First-principles data

| compound | system | method | remark | Et − Ev (0/-1), Si0.5Ge0.5 [eV] |
|---|---|---|---|---|
| germanium vacancy (V_Ge) near the interface of SiO2 with (001)-oriented Si0.5Ge0.5 biaxially strained to match silicon | 4.9 Å into Si0.5Ge0.5 from interface 1, local environment 2 Ge + 2 Si | HISS | one site in one model; the same calculation in HSE06 missed its lab check | 0.24 |
| a Ge vacancy near the interface of pseudomorphic Si0.5Ge0.5 on Si(001) | 3.5 Å into the Si0.5Ge0.5 from interface 1 | r2SCAN | one site in one model; a nearby site is lower; a lower state of another sort isn't counted; the same calculation in HSE06 missed its lab check | 0.10 |